1. Al2 Ba3 Si2 [Immm]: r²SCAN mean Bader basin volume (Ba) 31.2 Å³, mean Bader basin volume (Al) 20.8 Å³, mean Bader basin volume (Si) 43.1 Å³
2. Zr2NiGa3 [Cm]: r²SCAN nearest neighbours (Ni–Ga) 2.36 Å, nearest neighbours (Ga–Ga) 2.51 Å, nearest neighbours (Zr–Ga) 2.84 Å
3. Cl6 Fr5 In1 [C2/m]: r²SCAN+rVV10 calculated least direct gap 4.11 eV, calculated band gap with spin-orbit coupling 4.06 eV, calculated least direct gap with spin-orbit coupling 4.08 eV
4. Eu1 N10 Si7 [Pc]: r²SCAN magnetic moment 0.4 μB per atom
5. S7 Sr3 U1 [Imm2]: r²SCAN+rVV10 shifted to the HSE06 gap refractive index at 589 nm (along a) 2.39, refractive index at 589 nm (along b) 2.37, refractive index at 589 nm (along c) 2.25
6. Al1 Eu1 O6 Te1 [P312]: r²SCAN volume 12 Å³ per atom
7. HgU2I6 [P-31m]: HSE calculated least direct gap 2.44 eV
8. Cs3Tl3VBr8 [R-3m]: r²SCAN+U+rVV10 mean spins with what they induce (V) 3 μB